Within GGA-PBEsol, HfPtZn4 [P6/mmm] is found to have an enthalpy of formation of -0.4 eV atom⁻¹.

B2NP [Pmn2_1] was studied in r²SCAN, where its enthalpy of formation equals -0.4 eV atom⁻¹.

MgCd3TeS2Se [Pm] was studied in r²SCAN+D3(BJ)-ATM (remark: doubtful: it includes the strain energy of another functional's geometry), where its enthalpy of formation equals -0.9 eV atom⁻¹.

Within DFT-LDA, HgB2C8N8 [P-3m1] is found to have an enthalpy of formation of 0.4 eV atom⁻¹.

ScZr2ZnN [P4/mmm] was studied in r²SCAN+D3(BJ)+SOC, where its enthalpy of formation equals -1.0 eV atom⁻¹.

Within HSE, full-Heusler LiRhGa2 (remark: doubtful: it includes the strain energy of another functional's geometry) is found to have an enthalpy of formation of -0.7 eV atom⁻¹.

MgCd4ZnTe6 [P3m1] was studied in GGA-PBEsol, where its enthalpy of formation equals -0.4 eV atom⁻¹.

IrPTe [Pca2_1] was studied in DFT-LDA (remark: doubtful: it includes the strain energy of another functional's geometry), where its enthalpy of formation equals -0.6 eV atom⁻¹.